First-principles data

MACE-MPA-0 (machine-learned potential) run on Sc2SeP (P63/mmc) finished: C44 = 67.57 GPa, Poisson's ratio νH in the Hill approximation = 0.211, polycrystalline longitudinal elastic wave velocity vl = 6.240 km/s, transverse wave speed cT in a polycrystalline solid = 3.778 km/s, elastic-constant Debye temperature TD = 460.0 K
DFT-HSE06 run on GaZnAgSr (Cm) finished: atomic volume = 24.5 Å^3/atom
DFT (LDA) run on A15 trichromium silicide finished: density of states N(E) averaged over approximately EF ± 0.2 eV = 0.695 states/eV per atom
MS-PBEl run on AlYTe2 (Pm) (remark: doubtful: this method may have relaxed the cell to another structure than the given one) finished: atomic volume = 26.7 Å^3/atom
SOGGA11 run on PbHgCs2Se4 (I-4) finished: bulk elastic modulus = 14 GPa
DFT-PBEsol run on IrKS2 (R-3m) finished: hole effective mass (harmonic mean over directions) = 0.846 mₑ, Voigt–Reuss–Hill shear modulus = 43.49 GPa, VRH Young's modulus = 109.7 GPa, C11 = 187.9 GPa, C12 = 55.36 GPa
r²SCAN+rVV10 run on ordered Hf0.75Zr0.25Se2 (P-3m1), pressure: 2 GPa (remark: without LO-TO splitting) finished: top zone-centre optical mode = 274 cm^-1
r²SCAN+SOC run on Zr6WPt (I4/mmm), -0.8% uniaxial strain along [110] finished: atomic volume = 20.7 Å^3/atom
PET-OMat-S+D3(BJ) (machine-learned potential) run on YCsTe2 (R3m) (remark: without LO-TO splitting) finished: top zone-centre optical mode = 179 cm^-1
SevenNet-0 (machine-learned potential) run on Sn2Ge9C (P3m1) (remark: doubtful: it relaxed to a cell whose proportions differ from the given one's by over 8%) finished: bulk elastic modulus = 46 GPa
DFT-r2SCAN run on PbSnMg2S2Se2 (Cm), uniaxial strain ∥ [001]: +1% finished: distance from lead to the furthest atom in its first coordination sphere = 3.257 Å, strain averaged over the two transverse directions = -0.271 %
DFT-r2SCAN run on CuCdSr4P2As2 (Pm) (remark: without LO-TO splitting) finished: top zone-centre optical mode = 338 cm^-1
DFT-HSE06 run on Au4ScHfMg2Sr2 (C222) finished: formation energy per atom = -0.49 eV/atom
DFT-r2SCAN run on aluminium arsenate (I-4), using the AlPO4 cell parameters finished: mean nearest-neighbor separation = 1.692 Å, mean distance between the arsenic site and the 4 closest atoms = 1.682 Å
DFT-PBEsol run on ordered Na0.5Li0.5AuF4 (C2/m), (001) biaxial strain, ε = +3.6% finished: atomic volume = 15.1 Å^3/atom
PET-OMat-S (machine-learned potential) run on Sn2PtAuPd (P3m1) finished: lowest ω_opt(Γ) (< 0 if imaginary) = 45.77 cm^-1
AM05 run on SnCdCu2SeTe3 (Cm), uniaxial strain ∥ [010]: -3% finished: density of states N(E) averaged over approximately EF ± 0.2 eV = 0.069 states/eV per atom
MS-B86bl run on BiLaO2Se (P21/m) finished: atomic volume = 21.4 Å^3/atom
OFR2 run on Al4Hf3B2 (R32) finished: formation energy per atom = -0.25 eV/atom
optB88-vdW run on Ni3Rh2 (Immm), (100) biaxial strain, ε = -0.5% finished: density of states N(E) averaged over approximately EF ± 0.2 eV = 1.979 states/eV per atom, spin polarization near EF = -4.56 %, largest local magnetic moment (spin contribution) = 0.443 Bohr magnetons
DFT-r2SCAN run on ordered In0.25Ga0.25Al0.5N (R3m), (0001) biaxial strain, ε = -2.4% finished: out-of-plane strain normal to (0001) = 1.055 %
DFT-r2SCAN run on ordered In0.5Ga0.5Sb (Cm) finished: atomic volume = 32.0 Å^3/atom
DFT-r2SCAN run on CuLiBaSi (R3m) finished: density of states N(E) averaged over approximately EF ± 0.2 eV = 0.318 states/eV per atom, Fermi velocity averaged over the Fermi surface = 4.937 10⁵ m/s, directionally averaged bare plasma frequency = 3.264 eV, in-plane Drude plasma frequency = 3.677 eV, Drude plasma frequency for light polarized along c = 2.216 eV, ⟨ρλ⟩ (orientational average) = 25.63 10⁻¹⁶ Ω m²
DFT-PBEsol run on SiGe3N4 (Pm) finished: atomic volume = 14.0 Å^3/atom